DFT results

PBEsol+DMFT predicts that Fe7Mn (Cmmm) has a maximum dynamically screened moment of a d shell in the paramagnetic state of 1.648 Bohr magnetons and a largest instantaneous d-electron local moment of 2.452 Bohr magnetons. PET-OMat-S (machine-learned potential) gives the (10-10) facet of CuMgP (P-62m) (10.9 Å film) a specific surface energy of 1.0 J/m2. BEEF-vdW gives La3SrZn2 (P4/mmm) an electronic density of states near the Fermi level (within about 0.4 eV) of 1.256 states/eV per atom. DFT (r2SCAN) predicts that F6RhY (R-3) has an a-axis length of 5.273 Å and a c-axis lattice parameter of 14.60 Å. DFT (r2SCAN) predicts that the (100) surface of Ba2LaRh (P4/nmm) (6.1 Å film) has an average nearest-neighbor distance of 3.046 Å, a vertical distance between the film's topmost and bottommost nuclei of 4.832 Å and a minimum nearest-neighbour distance of 2.498 Å. GW (G₀W₀@r2SCAN) gives SnTe4Zr (Cmc2_1) a calculated minimum direct band gap of 0.692 eV. DFT (r2SCAN) predicts that a neutral Au vacancy in ScPtAu (I4mm) (27-atom cell) has an electronic density of states near the Fermi level (within about 0.4 eV) of 0.461 states/eV per atom. DFT (r2SCAN) gives the (110) surface of SrSn4 (Cmcm) (18.3 Å film) a specific surface energy of 0.5 J/m2. DFT (PBEsol) gives the point defect Rh_Re in ReSTe (F-43m) (1 in 16) an energy of substitution of 0.8 eV. hybrid DFT (HSE06) predicts that the point defect Cu_Nb (site 2 of 2) in IrNb (Pmma) (1 in 12) has an electronic density of states near the Fermi level (within about 0.4 eV) of 0.559 states/eV per atom. TASK gives Al2IrZr (Cmcm) an electronic density of states near the Fermi level (within about 0.4 eV) of 0.424 states/eV per atom. r2SCAN+D3(BJ)-ATM gives the neutral point defect C_i in InPtTi6 (Pm-3) (32-atom cell, from the pure elements) (remark: doubtful: it includes the strain energy of another functional's geometry) an energy of formation of 0.5 eV. r2SCAN+D3(BJ)-ATM gives the (100) facet of RuSb2Sr (P4/nmm) (4.4 Å film) a specific surface energy of 0.9 J/m2. As measured, Ge3O11Pb5 (P3) has a = 10.19, c = 10.624 Å (ferroelectric, trigonal P3). DFT (r2SCAN) gives Ge3O11Pb5 (P3) an a-axis length of 10.28 Å and a c-axis lattice parameter of 10.73 Å. DFT (PBEsol) predicts that Sc2In2Al2GaN7 (Cm) has a volume per atom of 11 Å³/atom. DFT (PBEsol) gives β-MgAgSb (P4/nmm) an electronic density of states near the Fermi level (within about 0.4 eV) of 0.175 states/eV per atom.